Calculated properties

CaAl2C2 in P2/m, (110) surface, 7.5 Å film
functional: PET-MAD-S 1.6 (machine-learned potential)
specific surface energy: 0.63 J m-2

rhombohedral perovskite BiAlO3, (11-20) slab, t_film = 5.4 Å
functional: MACE-MPA-0 (machine-learned potential)
specific surface energy: 0.47 J m-2

Ti2CN in No. 166, (11-20) slab, t_film = 7.5 Å
functional: DFT (LDA)
specific surface energy: 3.69 J m-2

NaLaTi2O6 in No. 121, (100) slab, t_film = 5.5 Å
functional: PBEsol+U
remark: doubtful: it includes the strain energy of another functional's geometry
specific surface energy: 1.13 J m-2

ordered PdGe0.5Si0.5 in No. 31, (100) slab, t_film = 5.2 Å
functional: revPBE
remark: doubtful: it includes the strain energy of another functional's geometry
specific surface energy: 1.07 J m-2

ordered Cd0.2Hg0.4Zn0.4Te in No. 8, (010) slab, t_film = 4.4 Å
functional: DFT-PBE
remark: doubtful: it includes the strain energy of another functional's geometry
specific surface energy: 0.19 J m-2

ordered ZnSe0.2Te0.8 in No. 44, (100) slab, t_film = 6.4 Å
functional: DFT-PBEsol
specific surface energy: 0.37 J m-2

CoNiB2 in No. 38, (010) slab, t_film = 8.6 Å
functional: DFT-PBE
remark: doubtful: it includes the strain energy of another functional's geometry
specific surface energy: 2.81 J m-2

HfSn2 in No. 180, (0001) slab, t_film = 12.8 Å
functional: DFT-PBE
specific surface energy: 1.16 J m-2

B19 MoIr, (110) slab, t_film = 10.6 Å
functional: DFT-r2SCAN
remark: doubtful: it includes the strain energy of another functional's geometry
specific surface energy: 3.22 J m-2

cubic AlN in No. 216, (110) slab, t_film = 9.3 Å
functional: MS2
remark: doubtful: it includes the strain energy of another functional's geometry
specific surface energy: 2.51 J m-2

TiAlC2 in No. 166, (10-10) slab, t_film = 3.6 Å
functional: PET-OMAD-S (machine-learned potential)
specific surface energy: 1.68 J m-2

ScAu3 in No. 194, (0001) slab, t_film = 4.8 Å
functional: DFT (LDA)
remark: doubtful: it includes the strain energy of another functional's geometry
specific surface energy: 1.36 J m-2

ordered InP0.5Sb0.5 in No. 160, (11-20) slab, t_film = 8.8 Å
functional: DFT-PBEsol
specific surface energy: 0.45 J m-2

TiTaSi2 in No. 71, (100) slab, t_film = 5.4 Å
functional: DFT-PBE
specific surface energy: 2.00 J m-2

wurtzite InP, (10-10) slab, t_film = 3.6 Å
functional: DFT-PBE
remark: doubtful: it includes the strain energy of another functional's geometry
specific surface energy: 0.39 J m-2
measured: InP (F-43m): surface energy 0.86 J/m² ((110) face, fracture surface energy)

Li4CdP2 in R-3m, (11-20) surface, 6.6 Å film
functional: PET-MAD-S 1.6 (machine-learned potential)
specific surface energy: 0.59 J m-2

NbVO5 in No. 31, (100) slab, t_film = 7.4 Å
functional: SevenNet-l3i5 (machine-learned potential)
specific surface energy: 0.39 J m-2

ordered AlP0.5As0.25Sb0.25 in No. 160, (11-20) slab, t_film = 10.0 Å
functional: PBE+D3(BJ)
remark: doubtful: it includes the strain energy of another functional's geometry
specific surface energy: 0.87 J m-2

ordered In0.75Al0.25P0.5As0.5 in No. 8, (010) slab, t_film = 4.1 Å
functional: DFT-PBEsol
specific surface energy: 0.55 J m-2

ThCr2Si2-type BaPd2As2 in I4/mmm, (100) surface, 6.7 Å film
functional: DFT (LDA)
remark: doubtful: it includes the strain energy of another functional's geometry
specific surface energy: 1.02 J m-2

AlBAsSb in No. 160, (11-20) slab, t_film = 3.9 Å
functional: WC
remark: doubtful: it includes the strain energy of another functional's geometry
specific surface energy: 0.28 J m-2

LuOs2Si2 in No. 139, (100) slab, t_film = 6.2 Å
functional: PET-MAD-S 1.6 (machine-learned potential)
specific surface energy: 2.63 J m-2

Ti3Co2NiSi3 in No. 38, (110) slab, t_film = 5.2 Å
functional: DFT-PBE
remark: doubtful: it includes the strain energy of another functional's geometry
specific surface energy: 2.56 J m-2

Hf2Zr2CN3 in No. 160, (11-20) slab, t_film = 8.1 Å
functional: DFT-r2SCAN
remark: doubtful: it includes the strain energy of another functional's geometry
specific surface energy: 3.09 J m-2

MgZnSSe in P3m1, (11-20) surface, 4.0 Å film
functional: DFT-r2SCAN
specific surface energy: 0.43 J m-2

TaNbO5 in No. 31, (100) slab, t_film = 5.7 Å
functional: DFT-PBEsol
remark: doubtful: it includes the strain energy of another functional's geometry
specific surface energy: 0.77 J m-2

FeB-type TiSi in No. 62, (100) slab, t_film = 9.7 Å
functional: DFT-PBE
remark: doubtful: it includes the strain energy of another functional's geometry
specific surface energy: 2.37 J m-2

hexagonal MoP, (11-20) slab, t_film = 6.4 Å
functional: DFT-PBE
remark: doubtful: it includes the strain energy of another functional's geometry
specific surface energy: 2.34 J m-2

Ga2NP in R3m, (11-20) surface, 5.3 Å film
functional: PET-OMat-S (machine-learned potential)
specific surface energy: 0.66 J m-2

LiZnN in F-43m, (110) surface, 8.6 Å film
functional: DFT-PBEsol
specific surface energy: 1.17 J m-2

TiNbO4 in No. 65, (010) slab, t_film = 6.8 Å
functional: DFT-PBEsol
specific surface energy: 0.61 J m-2